When Ag substituting for Au (site 1 of 2) in Sr4Au3Bi (space group I4/mmm) (1 in 15) is calculated with r2SCAN+rVV10, the energy of substitution is 0.92 eV.
When a substitutional Te impurity at the B site in dichromium boride (space group I4/mcm) (substituted fraction x = 1/8) is calculated with hybrid DFT (HSE06), the energy of substitution is 6.97 eV.
We ran r2SCAN+rVV10 on a substitutional Rh impurity at the Co site in Nb3Co (space group Pm-3n) (substituted fraction x = 1/8) and found that its energy of substitution is -1.21 eV.
When a substitutional Ga impurity at the As site (8-fold site) in niobium diarsenide (space group C2/m) (substituted fraction x = 1/24) is calculated with PET-OMAD-S (machine-learned potential), the energy of substitution is 1.16 eV.
We ran hybrid DFT (HSE06) on Yb substituting for Y (site 1 of 2) in YSi3 (space group I4/mmm) (1 in 8) and found that its energy of substitution is 0.61 eV.
When a substitutional Ga impurity at the Sn site in HfZr2SnSe8 (space group P-3m1) (substituted fraction x = 1/4) is calculated with r2SCAN+rVV10, the energy of substitution is 0.69 eV.
We ran SOGGA on P substituting for N (next to 2 Hf, 3 Sc and 1 Zr) in Sc4Hf3ZrN8 (space group R-3m) (1 in 16) (remark: doubtful: it includes the strain energy of another functional's geometry) and found that its energy of substitution is 3.65 eV.
We ran hybrid DFT (HSE06) on a substitutional Li impurity at the Zn site in LaZnSi (space group P63/mmc) (substituted fraction x = 1/12) and found that its energy of substitution is 0.53 eV.